Simulation summary

* Ba2MgH6 [P-3m1]: r²SCAN with independent particles and HSE06's gap, at 589 nm birefringence at 589 nm (if below the direct band gap) 0.037, n at 589 nm (for ħω < direct E_g) 2.13
* NbHf3C2N2 [R-3m, #166]: isotropic Eliashberg theory in r²SCAN isotropic Migdal–Eliashberg critical temperature 8.2 K